Computed values

formula; space group; functional; result
Cr3VCl2F6; C2/m, #12; r2SCAN+rVV10; energy of formation -2.3 eV per atom
Cs2PdBiP; Ama2, #40; DFT-r2SCAN; "density 5.45 g/cm³; energy above competing phases 36 meV/atom; cohesive energy 2.77 eV/atom"
Li3YBi2; P-3m1, #164; r2SCAN+rVV10; "density 6.52 g/cm³; energy above competing phases -18 meV/atom; cohesive energy 3.19 eV/atom"
Li3TeI; P2_1/m, #11; r2SCAN+rVV10; energy of formation -1.2 eV per atom
NaSnCl3; R3c; r2SCAN+rVV10; volume 28 Å³ per atom
KLiF2; Cmce; r2SCAN+rVV10; net moment 0.0 μB per atom
B2SeS2; P2_1/m, #11; DFT-r2SCAN; volume 23 Å³ per atom
Cs2ZnSiO4; Imm2, #44; r2SCANh; calculated band gap 4.6 eV
KFeBO4; P2_1/c, #14; r2SCAN+U; energy of formation -1.9 eV per atom
BaSr2As2; P-3m1; DFT-r2SCAN; net moment 0.0 μB per atom
CoNi2Be5; P4/mmm; DFT-r2SCAN; "density 5.45 g/cm³; energy above competing phases 22 meV/atom; cohesive energy 4.45 eV/atom; states at Fermi level 0.28 per eV per atom"
Cs3NiO4; I-42m; r2SCAN+U; "largest atomic moment 2.09 μB; magnetisation 0.00 T; lead of parallel spins over the best other order -2.2 meV per magnetic atom"